First-principles data

Compound; Symmetry; Case; Functional; Remark; Result
BiRbSiS4; P2_1/c; (10-2) surface plane, terminated by Bi over 2 S, from the bulk band edges; HSE; -; CBM depth below vacuum 3.28 eV
SnZn5Nd2; Cmcm; (001) surface plane, terminated by Zn over Zn and Nd and, on the other side, terminated by NdZnSn over Zn; r²SCAN; -; "average surface formation energy 1.24 J/m^2; mean direction-averaged surface stress (tensile positive) 0.9 N/m"
C9H4MnN2O4; P2_1/c; (10-2) surface plane, terminated by OH over H, from the bulk band edges; HSE; -; IP 6.22 eV
ZrMg6O8; Fm-3m; Dy substituting for Zr (DyZr); r2SCAN with HSE06 band edges; "further charges may be stable; The perfect crystal gains by a distortion that a defect or a carrier set off in another calculation, so it is probably unstable at 0 K, and these numbers are for the undistorted form"; "ZPL energy for electron capture by the 0 charge state 4.43 eV; reorganisation energy λ for electron capture by a centre of charge 0 0.95 eV; mean phonon energy ħω for electron capture at q = 0 62 meV; lower bound on the Huang–Rhys factor S for electron capture in charge state 0 15.3; configuration-coordinate crossing-point barrier for electron capture by the 0 charge state 3.16 eV; luminescence band maximum for radiative capture of an electron by the defect with charge 0 3.47 eV"
ordered Hf0.5Zr0.5O2; P-4m2; Zr-site vacancy (VZr), in the growth regime where the defect forms most readily; r2SCAN with HSE06 band edges; -; E_form (EF at midgap) 1.03 eV
hexagonal CdTe; -; (21-30) surface plane, terminated by CdTe over CdTe; r2SCAN+rVV10; -; mean in-plane tensile surface stress 0.2 N/m
SnCu2BaS4; P3_121; self-localized electron; r²SCAN; no self-trapped carrier was found; polaron stabilization energy 0.00 eV
Ag3AsS4; P-43n; (100) surface plane, terminated by half a plane of Ag over 2 S; r²SCAN; -; "average surface formation energy 0.24 J/m^2; mean direction-averaged surface stress (tensile positive) 1.2 N/m"
AgPS; Pnma; (010) surface plane, terminated by AgPS over AgPS; r²SCAN; -; WF 5.26 eV
wurtzite AlN; P63mc; O on N's site next to Sc on Al's site; PBE0; -; "trap level Et − Ev (0/+1) 5.19 eV; trap level Et − Ev (−1/0) 5.53 eV"
InSb2S4Cl; C2/m; Te substituting for Sb (TeSb), 4i site at (0.2, 0, 0.1), under the growth conditions most favorable for the defect; r2SCAN+rVV10 with HSE06 band edges; -; E_form (EF at midgap) 0.35 eV
HfO2; Pca2_1; F-Al pair (FO–AlHf); HSE; -; "total magnetisation (charge state +1) 1 Bohr magnetons; total magnetisation (charge state 0) 0 Bohr magnetons; total magnetisation (charge state -2) 0 Bohr magnetons"
monoclinic ZrO2; P2_1/c; Nb-Cl pair (NbZr–ClO); PBE0; the host may rearrange around Cl_O(+3); complex binding energy for Cl(O)[+3] + Nb(Zr)[+1] -> (Cl(O)-Nb(Zr))[+4] (> 0 is attractive) -0.46 eV
PdCa4O6; R-3c; -; r²SCAN; -; ΔHf -2.54 eV per atom
SnSrTeO6; P312; (11-22) surface plane, terminated by O over O; r²SCAN; -; surface energy 1.07 J/m^2
YDy2K3Te6; C2/m; neutral Y-site vacancy (VY), under yttrium-rich conditions; r2SCAN+rVV10; -; defect formation enthalpy ΔHf 7.45 eV
Ti5O9; P-1; (010) surface plane, terminated by Ti over O and, on the other side, terminated by O over TiO2; r²SCAN; -; "average surface formation energy 1.21 J/m^2; mean direction-averaged surface stress (tensile positive) 0.2 N/m"
MgCd4O5; I-4; (210) surface, ending in O over MgCd4O3, from the bulk band edges; HSE; -; IP 6.61 eV
FeSc6As2; P-62m; (10-10) surface plane, terminated by Sc over As; r²SCAN; -; local moment on the iron atoms nearest the surface 2.26 Bohr magnetons
Al4Mn3YO12; Im-3; neutral Mn-site vacancy (VMn), under manganese-rich conditions; r2SCAN+U; -; defect formation enthalpy ΔHf 8.72 eV
ordered AlSb0.75As0.25; P-43m; (210) surface plane, terminated by half a plane of Al over Al and SbAs, from the bulk band edges; r2SCAN+rVV10; -; IP 4.96 eV
ordered Ga0.25Al0.75N; Pmn2_1; O substituting for N (ON), 4b site (0.24, 0.66, 0.38), under growth conditions most favorable to the defect; r2SCAN with HSE06 band edges; -; "defect formation energy of the +1 charge state for EF at the valence band edge -2.08 eV; defect formation energy of the -1 charge state for EF at the valence band edge 6.71 eV"
SrBa2O3; Immm; native O interstitial (O(i)); r2SCAN with HSE06 band edges; further charges may be stable; "trap level Et − Ev (−2/0) 2.35 eV; trap depth Ec − Et (−2/0) 1.19 eV"
SnNi2Mg; Fm-3m; isolated Pd solute atom; r²SCAN; "it replaces Ni; with a chemical potential of -0.03 eV for the replaced atom"; solution enthalpy referenced to the pure solute element -0.73 eV
TiCr2La2BaO9; Cmmm; (110) surface plane, terminated by CrO2 over La and, on the other side, terminated by BaO over CrO2; r2SCAN+U; -; "average surface formation energy 1.56 J/m^2; bulk CBM minus lowest unoccupied surface-state energy 0.45 eV; mean direction-averaged surface stress (tensile positive) 0.7 N/m"
Ga4LaNaS8; Fddd; Zr substituting for La (ZrLa), 8a site at x = 0.12, y = 0.12, z = 0.12, growth conditions giving the lowest defect formation energy; r2SCAN with HSE06 band edges; -; E_form (EF at midgap) 1.02 eV
BiB3O6; Pca21; interstitial Bi; r2SCAN with HSE06 band edges; -; "trap level Et − Ev (+1/+3) 3.12 eV; trap depth Ec − Et (+1/+3) 2.25 eV; trap level Et − Ev (0/+1) 4.49 eV; trap depth Ec − Et (0/+1) 0.88 eV; trap level Et − Ev (−1/0) 5.18 eV; trap depth Ec − Et (−1/0) 0.19 eV"
Mn2Ca3O6; I4/mmm; (101) surface plane, terminated by MnO over O; r2SCAN+U; -; local moment on the manganese atoms nearest the surface 3.10 Bohr magnetons
Al17O21N3; P1; Al-site vacancy (VAl), site at 0.0 1.0 0.51, multiplicity 1, Wyckoff letter a; r2SCAN with HSE06 band edges; further charges may be stable; "N_unpaired (q = -2) 1; N_unpaired (q = -3) 0.00"
B2 RuTi; Pm-3m; (110) surface plane, terminated by RuTi over RuTi; r²SCAN; -; "outward relaxation of surface Ti atoms relative to the slab center 0.01 Å; outward relaxation of surface Ru atoms relative to the slab center -0.15 Å"
C26H22Bi2Br6S4; P-1; (01-1) surface plane, terminated by H over H and Br; r2SCAN+rVV10; -; "cleavage energy per unit area 13.3 meV Å⁻²; mean in-plane tensile surface stress -0.2 N/m"
In6MoO12; R-3; N on O's site, site 18f at 0.02 0.18 0.88; HSE; further charges may be stable; "trap level Et − Ev (−1/+3) 2.14 eV; trap depth Ec − Et (−1/+3) 1.53 eV"